DFT results

| Compound | Symmetry | Functional | Result |
|---|---|---|---|
| CsCaHfF7 | Cmcm | DFT-r2SCAN | EFG V_zz (Cs) -8.65 ×10²¹ V/m²; electric field gradient asymmetry η at the cesium nucleus 0.74; unsigned quadrupole coupling constant (QCC) of Cs 0.717 MHz; highest NQR transition frequency for Cs 0.145 MHz; EFG V_zz (Ca) -2.40 ×10²¹ V/m²; electric field gradient asymmetry η at the calcium nucleus 0.33 |
| Ta2W5Mo | Pbam | DFT-r2SCAN | EFG V_zz (Ta) 3.50 ×10²¹ V/m²; electric field gradient asymmetry η at the tantalum nucleus 0.71; unsigned quadrupole coupling constant (QCC) of Ta 268 MHz; highest NQR transition frequency for Ta 54.5 MHz; EFG V_zz (Mo) 1.86 ×10²¹ V/m²; electric field gradient asymmetry η at the molybdenum nucleus 0.72 |
| MgCr₂B₆ | Immm, #71 | DFT-r2SCAN | EFG V_zz (Mg) 1.19 ×10²¹ V/m²; electric field gradient asymmetry η at the magnesium nucleus 0.18; unsigned quadrupole coupling constant (QCC) of Mg 5.72 MHz; highest NQR transition frequency for Mg 1.70 MHz; EFG V_zz (Cr) 3.46 ×10²¹ V/m²; electric field gradient asymmetry η at the chromium nucleus 0.28 |
| DyScSb | P4/nmm, #129 | r2SCAN+rVV10 | EFG V_zz (Sc) -0.23 ×10²¹ V/m²; electric field gradient asymmetry η at the scandium nucleus 0.00; unsigned quadrupole coupling constant (QCC) of Sc 1.22 MHz; highest NQR transition frequency for Sc 0.261 MHz; EFG V_zz (Sb) 2.89 ×10²¹ V/m²; electric field gradient asymmetry η at the antimony nucleus 0.00 |
| Sc3Ag3Sb4 | I-43d | DFT-r2SCAN | EFG V_zz (Sc) 0.28 ×10²¹ V/m²; electric field gradient asymmetry η at the scandium nucleus 0.00; unsigned quadrupole coupling constant (QCC) of Sc 1.50 MHz; highest NQR transition frequency for Sc 0.321 MHz; EFG V_zz (Ag) -0.45 ×10²¹ V/m²; electric field gradient asymmetry η at the silver nucleus 0.00 |
| La2RuRh3 | P63/mmc | DFT-r2SCAN | EFG V_zz (La) 3.81 ×10²¹ V/m²; electric field gradient asymmetry η at the lanthanum nucleus 0.00; unsigned quadrupole coupling constant (QCC) of La 19.0 MHz; highest NQR transition frequency for La 4.07 MHz; EFG V_zz (Ru) -3.06 ×10²¹ V/m²; electric field gradient asymmetry η at the ruthenium nucleus 0.00 |
| ZrAgSn | P63mc | DFT-r2SCAN | EFG V_zz (Sn) 4.54 ×10²¹ V/m²; electric field gradient asymmetry η at the tin nucleus 0.00 |
| MnMo₂Se₄S₂ | Cc, #9 | r2SCAN+rVV10 | EFG V_zz (Mn) 2.21 ×10²¹ V/m²; electric field gradient asymmetry η at the manganese nucleus 0.40; unsigned quadrupole coupling constant (QCC) of Mn 17.6 MHz; highest NQR transition frequency for Mn 5.13 MHz |